PBEsol gives CoCuSn₈ [#21] a calculated band gap of 0.00 eV.

HSE06@PBE gives YF₃ [#225] (constrained to the BiF₃ lattice) a calculated band gap of 7.85 eV.

GW (G0W0@PBE) predicts that SiS2-type BeCl₂ (+2% (100) biaxial strain) has a calculated band gap of 9.15 eV.

HSE06@PBE predicts that ZnS [P63mc] (started as P63mc (form 1)) has a calculated band gap of 3.32 eV. In experiments on ZnS (β, F-43m), the band gap is 3.54 eV (300 K).